{"formula": "CaBe2As2", "sg": "P-3m1, No. 164", "xc": "r2SCAN+rVV10", "D_calc [g cm⁻³]": 3.95, "energy relative to competing phases [meV atom⁻¹]": -116, "energy of cohesion [eV atom⁻¹]": 3.99}